Calculated properties

Formula, Functional, Remark, Energy of the defect at the boundary minus that of the same defect in bulk NiAl [eV]
diffusion of the pair of substitutional Ru and a vacancy on Ni sites along the Σ3 (112)[1-10] symmetric tilt grain boundary in CsCl-type NiAl, RPBE, not checked against measurements; may depend on the cell's width, -0.02